Simulation summary

1. germanium-doped GaSb (F-43m) with a dopant concentration of 5.5×10²⁰ atoms/cm³ (3.12% of the gallium replaced), periodic array of neutral dopants, at the undoped r2SCAN+rVV10 lattice: r2SCAN meta-GGA (remark: the same calculation in HSE06 missed its lab check) relative change in optical effective mass due to spin-orbit coupling for the undoped host with rigid bands at the same electron density 1 %